tetragonal Ca2AgGa6Sn (P-4m2, tetragonal), Sn_{Ga}× (site 3 of 4), 30-atom cell; r²SCAN; mean radial displacement of the defect's first coordination shell (positive outward): 0.153 Å; maximum host-atom displacement: 0.163 Å
trigonal Sc2Rh3Ga (P-3m1, trigonal), V_{Rh}× (next to 3 Ga and 5 Sc), 36-atom cell; r²SCAN; mean radial displacement of the defect's first coordination shell (positive outward): -0.068 Å; maximum host-atom displacement: 0.206 Å
CaPbTi2O6 (Amm2), neutral O vacancy (site 3 of 4), 30-atom cell; HSE06; mean radial displacement of the defect's first coordination shell (positive outward): 0.072 Å; maximum host-atom displacement: 0.372 Å
tetragonal Hf4Ir3Zn (I4/mmm, tetragonal), Ir_{Zn}×, 32-atom cell; r²SCAN; mean radial displacement of the defect's first coordination shell (positive outward): 0.010 Å; maximum host-atom displacement: 0.178 Å
Sr2LaSbO6 (P21/c), neutral Sb vacancy, 40-atom cell; r²SCAN; mean radial displacement of the defect's first coordination shell (positive outward): 0.170 Å; maximum host-atom displacement: 0.510 Å
tetragonal Ca8Sb5Te (I-4, tetragonal), V_{Sb}× (site 2 of 2), 28-atom cell; r²SCAN; mean radial displacement of the defect's first coordination shell (positive outward): 0.141 Å; maximum host-atom displacement: 0.228 Å
RuCu2O5 (C2/m), neutral O vacancy (1-fold site), 32-atom cell; r²SCAN; mean radial displacement of the defect's first coordination shell (positive outward): 0.598 Å; maximum host-atom displacement: 0.816 Å
monoclinic Cd4SSe3 (C2/m, monoclinic), V_{S}×, 32-atom cell; r²SCAN; mean radial displacement of the defect's first coordination shell (positive outward): 0.231 Å; maximum host-atom displacement: 0.255 Å
trigonal AgCu3Al2 (P3m1, trigonal), V_{Ag}×, 54-atom cell; r²SCAN; mean radial displacement of the defect's first coordination shell (positive outward): -0.042 Å; maximum host-atom displacement: 0.062 Å
tetragonal IrPd3In4 (P4/mmm, tetragonal), Pd_{In}× (next to 6 In, 4 Ir and 4 Pd), 32-atom cell; r²SCAN; mean radial displacement of the defect's first coordination shell (positive outward): -0.009 Å; maximum host-atom displacement: 0.100 Å
hexagonal Zr2Pt2GaAl (P-6m2, hexagonal), Ga_{Zr}×, 36-atom cell; r²SCAN; mean radial displacement of the defect's first coordination shell (positive outward): -0.055 Å; maximum host-atom displacement: 0.239 Å
Ca2Pt3Zn (R-3m), neutral Pt vacancy, 24-atom cell; r²SCAN; mean radial displacement of the defect's first coordination shell (positive outward): -0.003 Å; maximum host-atom displacement: 0.065 Å
tetragonal NbCo4Al5 (P4/mmm, tetragonal), Co_{Al}× (site 1 of 3), 40-atom cell; r²SCAN; mean radial displacement of the defect's first coordination shell (positive outward): -0.025 Å; maximum host-atom displacement: 0.026 Å
tetragonal WPdNi2Ge2 (P4mm, tetragonal), Ge_{Pd}×, 24-atom cell; r²SCAN; mean radial displacement of the defect's first coordination shell (positive outward): -0.023 Å; maximum host-atom displacement: 0.569 Å
monoclinic Sr2CoZnO2Se2 (Cm, monoclinic), V_{Co}×, 32-atom cell; r²SCAN; mean radial displacement of the defect's first coordination shell (positive outward): 0.347 Å; maximum host-atom displacement: 0.348 Å
trigonal HfZr3Se6Te2 (P3m1, trigonal), V_{Se}× (site 2 of 6), 36-atom cell; r2SCAN+D3(BJ); mean radial displacement of the defect's first coordination shell (positive outward): 0.329 Å; maximum host-atom displacement: 0.340 Å
CrRh6Ga (P4/mmm), neutral Ga vacancy, 32-atom cell; r²SCAN; mean radial displacement of the defect's first coordination shell (positive outward): -0.024 Å; maximum host-atom displacement: 0.027 Å
Zn7Se6Te (Imm2), neutral Se vacancy (site 1 of 3), 28-atom cell; PBEsol; mean radial displacement of the defect's first coordination shell (positive outward): -0.210 Å; maximum host-atom displacement: 0.758 Å
tetragonal Ba2WAlO6 (I4/mmm, tetragonal), V_{Ba}×, 30-atom cell; r²SCAN; mean radial displacement of the defect's first coordination shell (positive outward): 0.015 Å; maximum host-atom displacement: 0.092 Å
trigonal La3CoGa3Ge2 (P31m, trigonal), Ga_{La}×, 27-atom cell; r²SCAN; mean radial displacement of the defect's first coordination shell (positive outward): -0.022 Å; maximum host-atom displacement: 0.198 Å
Hg2NbF6 (P-31m), neutral Nb-on-Hg antisite, 27-atom cell; r²SCAN; mean radial displacement of the defect's first coordination shell (positive outward): -0.202 Å; maximum host-atom displacement: 0.378 Å
Zn6SSe5 (Pmm2), neutral Se vacancy (site 3 of 3), 24-atom cell; HSE06; mean radial displacement of the defect's first coordination shell (positive outward): -0.275 Å; maximum host-atom displacement: 0.606 Å
Y3ZnGa2 (P-3m1), neutral Y vacancy (next to 7 Ga and 1 Zn), 36-atom cell; r²SCAN; mean radial displacement of the defect's first coordination shell (positive outward): 0.258 Å; maximum host-atom displacement: 0.486 Å
YNi4GaAl2 (R-3m), neutral Ga-on-Ni antisite (13-fold site), 32-atom cell; r²SCAN; mean radial displacement of the defect's first coordination shell (positive outward): 0.044 Å; maximum host-atom displacement: 0.151 Å
monoclinic InAlAsSb (Cm, monoclinic), V_{In}× (next to 3 As and 1 Sb), 32-atom cell; r²SCAN; mean radial displacement of the defect's first coordination shell (positive outward): -0.342 Å; maximum host-atom displacement: 0.675 Å
rhombohedral SrCaNiZn (R3m, rhombohedral), Ca_{Zn}×, 28-atom cell; r²SCAN; mean radial displacement of the defect's first coordination shell (positive outward): 0.185 Å; maximum host-atom displacement: 0.557 Å
Ta2W2S3Se5 (Pm), neutral W vacancy (next to 1 S and 5 Se), 24-atom cell; r2SCAN+D3(BJ); mean radial displacement of the defect's first coordination shell (positive outward): 0.040 Å; maximum host-atom displacement: 0.465 Å
rhombohedral HgZnS2 (R3m, rhombohedral), Zn_{Hg}×, 28-atom cell; HSE06; mean radial displacement of the defect's first coordination shell (positive outward): -0.169 Å; maximum host-atom displacement: 0.191 Å
tetragonal W5MoAl2 (P-4m2, tetragonal), V_{Al}×, 32-atom cell; r²SCAN; mean radial displacement of the defect's first coordination shell (positive outward): -0.046 Å; maximum host-atom displacement: 0.051 Å
In6AlSb7 (I-4m2), neutral Sb vacancy (site 1 of 4), 28-atom cell; r²SCAN; mean radial displacement of the defect's first coordination shell (positive outward): -0.232 Å; maximum host-atom displacement: 1.198 Å
rhombohedral InGa3P3As (R3m, rhombohedral), As_{In}×, 32-atom cell; r²SCAN; mean radial displacement of the defect's first coordination shell (positive outward): 0.029 Å; maximum host-atom displacement: 0.169 Å
trigonal CaZnGe (P31m, trigonal), V_{Zn}×, 27-atom cell; r²SCAN; mean radial displacement of the defect's first coordination shell (positive outward): 0.001 Å; maximum host-atom displacement: 0.160 Å